Computed values

With r²SCAN, we obtain for CsAtO3 (space group #160) a formation energy relative to the convex hull of 0.0 meV/atom, a mass per unit volume of 6.66 g/cm^3 and a formation energy per atom including spin-orbit coupling of -0.870 eV per atom.
Calculations on SrTaNbIr2 (space group #119) with r²SCAN yield an average Bader volume per Sr atom of 17.9 Å^3, an average Bader volume per Ta atom of 16.5 Å^3, an average Bader volume per Nb atom of 15.7 Å^3 and an average Bader volume per Ir atom of 28.2 Å^3.
Calculations on Sc4PS4 (space group #87) with r²SCAN yield a density of states at the Fermi level of 0.28 per eV per atom.
With r²SCAN, we obtain for ZrV3S6 (space group #182) an average Zr Bader charge of 2.10 e, an average V Bader charge of 1.40 e and an average S Bader charge of -1.05 e.
Calculations on SrHgZnF6 (space group #163) with r²SCAN shifted to the HSE06 gap yield an index of refraction at 589 nm for light polarized perpendicular to the c-axis of 1.55 and a refractive index along the c axis at 589 nm of 1.51.
With r²SCAN, we obtain for Cr2Ir3Zn (space group #123) a density of states at the Fermi level of 0.74 per eV per atom.
With r²SCAN, we obtain for Fr2SeF6 (space group #164) a n(Se 4p) per atom summed over filled states of 1.7, a centroid of the occupied Se 4p PDOS (E_VBM = 0) of -6.22 eV, a n(F 2p) per atom summed over filled states of 5.5 and a centroid of the occupied F 2p PDOS (E_VBM = 0) of -3.12 eV.
Calculations on Hf6Rh7Ga16 (space group Fm-3m) with r²SCAN yield a lightness (L*) of 77, a CIELAB red-green coordinate a* of -5, a color parameter b* of 2 and a C* value in CIELAB color space of 5.
Calculations on K2SnSe3 (space group #2) with r²SCAN+rVV10 yield an effective mass of electrons of 0.47 m_0.
Calculations on Ag6(AsF6)F6 (space group #148) with HSE06 yield a calculated spin-resolved band gap (one channel) of 2.88 eV.
With r²SCAN+SOC, we obtain for Bi4HgSeS6 (space group #12) a SOC-corrected r2SCAN band gap of 0.55 eV.
With HSE06, we obtain for Na3TiV3O8 (space group #12) a calculated energy band gap of 2.34 eV.
Calculations on Eu2YbN2 (space group P-3m1) with r²SCAN+rVV10 yield a volume per atom of 19.5 Å^3/atom.
Calculations on La3AgN (space group #62) with r²SCAN+rVV10 yield a n(La 5d) per atom summed over filled states of 2.0, an occupied La 5d band centre relative to EF of -1.60 eV, a n(La 4f) per atom summed over filled states of 0.2, an occupied La 4f band centre relative to EF of -1.95 eV, a n(Ag 4d) per atom summed over filled states of 9.7 and an occupied Ag 4d band centre relative to EF of -5.00 eV.
Calculations on CaFeRh (space group #74) with r²SCAN yield an average Ca Bader charge of 1.28 e, an average Fe Bader charge of -0.05 e and an average Rh Bader charge of -1.23 e.
Calculations on V5WRh2 (space group Amm2) with r²SCAN yield a plasma frequency of 3.57 eV, a root-mean-square Fermi velocity of 2.58 ×10⁵ m/s, a ρ0 × λ of 12.7 ×10⁻¹⁶ Ω m², a minimum plasma frequency of 3.43 eV, a plasma frequency along the direction where it is highest of 3.68 eV and a product of bulk resistivity and mean free path (ρ0λ) along the optimal axis of 11.9 ×10⁻¹⁶ Ω m².
Calculations on Bi5Cu2O12 (space group #12) with r²SCAN yield a d ln μ/d ln V of the magnetic moment μ of 0.12 and a B of 134 GPa.
With r²SCAN, we obtain for YRh2Sn (space group #225) a Rh magnetic moment of 0.38 Bohr magnetons and a Sn magnetic moment of 0.03 Bohr magnetons.
Calculations on La9Sb5O5 (space group #85) with r²SCAN+rVV10 yield a shear modulus of 34.1 GPa, an E-modulus of 88.5 GPa, a Poisson ratio (ν) of 0.30, a mass per unit volume of 6.34 g/cm^3, a B of 73.6 GPa and a universal elastic anisotropy index of 1.2.
Calculations on Rb2SrCeO4 (space group #10) with r²SCAN yield a formation energy relative to the convex hull of 0.0 meV/atom, an energy of cohesion of 5.01 eV per atom and a mass per unit volume of 5.12 g/cm^3.
Calculations on Cs2ThBr6 (space group #164) with r²SCAN+rVV10 shifted to the HSE06 gap yield a long-wavelength refractive index of 1.82, an ε∞ of 3.30, a RI at 589 nm of 1.85, an optical birefringence (λ → ∞) of 0.017, a birefringence at 589 nm of 0.019 and an Abbe no. of 31.
Calculations on MgZr5Ir6 (space group #71) with r²SCAN yield a resistivity–mean free path product along the worst axis of 23.9 ×10⁻¹⁶ Ω m².
With r²SCAN, we obtain for V5NiRh4 (space group Pmmm) an average V Bader charge of 1.01 e, an average Ni Bader charge of -0.75 e and an average Rh Bader charge of -1.08 e.
Calculations on Mn4SnSb3 (space group #187) with r²SCAN yield a formation enthalpy of -0.18 eV per atom.